Computed values

Formula	Symmetry	Case	Theory	Result
AgCaSb	Pnma	+0.5% isotropic strain within the (001) plane	ωB97X	calculated lowest direct bandgap 4.774 eV; median photon energy hν for optical transitions 7.462 eV
AlKTe2	P4_2/m	-	GW (G₀W₀@r²SCAN)	calculated lowest direct bandgap 4.186 eV